r²SCAN+rVV10 run on monoclinic La4AuAsS2 (space group P2/m) finished: volume-normalized absorption cross section of a small nanosphere in water (400–700 nm) = 19 μm²/μm³, volume-normalized absorption cross section of a small nanosphere in water (700–1350 nm) = 13 μm²/μm³
DFT-r2SCAN run on cubic K4HF3 (space group Pm-3m) finished: principal EFG component V_zz at the H site = 0.00 ×10²¹ V/m², principal EFG component V_zz at the F site = 0.00 ×10²¹ V/m²
DFT-r2SCAN run on Ca2MgCu3As4 (space group P-4m2) finished: average volume per atom = 18.7 Å³ per atom
DFT-r2SCAN run on tetragonal Ti3Fe2Be (space group P4/mmm) finished: titanium 3d density of states at the Fermi energy per eV per titanium atom = 0.16, iron 3d density of states at the Fermi energy per eV per iron atom = 0.074
DFT-r2SCAN run on monoclinic Na2Mn2S3 (space group C2/c) finished: stiffness coefficient c44 = 19.9 GPa, stiffness coefficient c55 = 17.3 GPa, stiffness coefficient c66 = 22.4 GPa, stiffness coefficient c15 = -0.7 GPa, stiffness coefficient c25 = -5.1 GPa, stiffness coefficient c35 = 2.3 GPa
DFT-r2SCAN run on orthorhombic KNiUS3 (space group Cmcm) finished: band center ε_5f − E_F of occupied U states = -1.01 eV, occupation n_3p per S atom = 4.6, band center ε_3p − E_F of occupied S states = -3.70 eV
DFT-r2SCAN run on rhombohedral LuBi(BO3)2 (space group R-3) finished: electron effective mass = 1.20 m₀
DFT-r2SCAN run on hexagonal Y2Ni12As7 (space group P-6) finished: shear modulus = 53.5 GPa, Young's modulus (Y) = 144 GPa, Poisson's ratio (μ) = 0.35, calculated density = 8.20 g cm⁻³, bulk modulus under hydrostatic loading = 159 GPa, universal anisotropic index = 0.07